When Mg2Cd4S4TeSe (Cm) is calculated with DFT-r2SCAN, the directional harmonic mean hole mass ⟨1/mh*⟩⁻¹ is 0.447 m_0, the GH is 17.05 GPa, the isotropic Young's modulus in the Voigt–Reuss–Hill (VRH) scheme is 46.34 GPa, the energy relative to the composition-weighted average of MgCd2S2Te and MgCd2S2Se in their Imm2 forms is 2.736 meV per atom, the Hill-averaged Poisson ratio is 0.359 and the vL (polycrystal) is 4.224 km s⁻¹. When AlGaBi2V4O16 (P1) is calculated with WC (remark: doubtful), the directional harmonic mean hole mass ⟨1/mh*⟩⁻¹ is 1.386 m_0.